{"compound": "OH-terminated Si(111) (one OH per surface Si atom)", "system": "band of the torsion of OH bonded to Si (2 modes per cell) at the reacting site before the step O-H* + MoO2Cl2 → O-MoO2Cl* + HCl, 1.2 nm² cell", "method": "PBEsol", "remark": "not checked against measurements; an idealized termination; less sure, as it couples to atoms that were held; rough, from few k-points", "integrated IR absorption intensity per cell, summed over both in-plane polarisations [km/mol]": 5.3}
{"compound": "α-cristobalite SiO2(101) with 4.9 single silanols per nm²", "system": "band of the O-H stretch of OH bonded to Si (one mode per cell) at the reacting site before the step Sn-O-H* + HfCl4 → Sn-O-HfCl3* + HCl (earlier: SnCl4 binds at O-H and loses Cl as HCl, then H2O replaces the grafted group's Cl with OH, releasing HCl (three times)), 1.6 nm² cell", "method": "PBEsol", "remark": "not checked against measurements; rough, from few k-points", "integrated IR absorption intensity per cell, summed over both in-plane polarisations [km/mol]": 170}
{"compound": "bare Mo(110)", "system": "band of the rock of CH3 bonded to C (mixed with the wag of CH2 bonded to C and three Mo; C-C stretch of CH3 bonded to C; the higher in wavenumber of 2 such; one mode per cell) at the reacting site before the step Et* + H* → C2H6 (earlier: C2H6 dissociates at a bond to H), 1.1 nm² cell", "method": "rev-vdW-DF2", "remark": "not checked against measurements", "infrared intensity I_⊥ (per cell, field perpendicular to the surface plane) [km/mol]": 0.0}
{"compound": "bare ruthenium (0001) substrate", "system": "band of the skeletal bend at N bonded to two C, Ru and Ta (mixed with the Ta-N stretch of N bonded to two C, Ru and Ta; rock of CH3 bonded to N; the higher in wavenumber of 2 such; 2 modes per cell) at the reacting site after the step Ta(NMe2)5 → Ta(NMe2)4* + NMe2*, 1.0 nm² cell", "method": "PBEsol", "remark": "not checked against measurements; another conformer than in r2SCAN+rVV10; the product may have lower forms", "infrared intensity I_⊥ (per cell, field perpendicular to the surface plane) [km/mol]": 0.2}
{"compound": "amorphous Si3N4 with 4.3 NH2 and 4.3 NH per nm²", "system": "band of the rock of NH2 bonded to Si (the lower in wavenumber of 2 such; one mode per cell) at the reacting site after the step N-H* + Hf(NMe2)4 → N-Hf(NMe2)3* + HNMe2, 1.2 nm² cell", "method": "PBEsol", "remark": "not checked against measurements; one small patch, and a learned potential made the glass; the product may have lower forms; rough, from few k-points", "integrated IR absorption intensity per cell, summed over both in-plane polarisations [km/mol]": 320}
{"compound": "aminated monoclinic HfO2(001), with 3.8 bridging NH2 and 3.8 bridging OH per nm²", "system": "band of the O-H stretch of hydrogen-bonded OH bonded to two Hf (the higher in wavenumber of 2 such; one mode per cell) at the reacting site after the step N-H* + HfCl4 → N-HfCl3* + HCl, 1.1 nm² cell", "method": "PBEsol", "remark": "not checked against measurements; the product may have lower forms", "infrared intensity I_⊥ (per cell, field perpendicular to the surface plane) [km/mol]": 0.7}